First-principles data

As2OSe2 [C2/m, No. 12]
functional: r²SCAN+D3(BJ)
calculated band gap: 0.97 eV

Ga2SiS [I-42d, No. 122], under uniaxial strain of +1% in the [100] direction
functional: DD-RSH-CAM
remark: doubtful: the step to a band edge, which was taken from another method's bands, may not hold here
calculated band gap: 2.07 eV

SrW2Si2C [P4/mmm, No. 123]
functional: SOGGA11
second-order elastic constant C33: 187.8 GPa
second-order elastic constant C44: 87.25 GPa
isotropic Poisson ratio (VRH): 0.205
polycrystalline longitudinal sound velocity: 5.647 km/s
aggregate shear-wave velocity VS: 3.441 km/s
elastic-constant Debye temperature TD: 439.8 K

ScZr2Al [P4/mmm, No. 123]
functional: optPBE-vdW
remark: without LO-TO splitting
highest Γ-point phonon frequency: 235 cm-1